DFT results

Compound, Symmetry, Functional, Remark, Result
Ti₄AgAl₅, "P4/mmm, no. 123", DFT-PBEsol, -, D(E) averaged from about 0.2 eV below to about 0.2 eV above EF 0.744 states/eV per atom; Voigt–Reuss–Hill shear modulus 61.04 GPa; aggregate Young's modulus Y (VRH) 156.4 GPa; single-crystal elastic constant C11 207.4 GPa; single-crystal elastic constant C12 53.44 GPa; single-crystal elastic constant C13 98.42 GPa
Pt3TeS2Se3, Cm, DFT (LDA), -, D(E) averaged from about 0.2 eV below to about 0.2 eV above EF 0.196 states/eV per atom
Hf2Sn, P63/mmc, DFT-r2SCAN, doubtful, D(E) averaged from about 0.2 eV below to about 0.2 eV above EF 0.367 states/eV per atom
Au₃Sn₂In, "P6̄m2, no. 187", DFT-PBEsol, -, D(E) averaged from about 0.2 eV below to about 0.2 eV above EF 0.338 states/eV per atom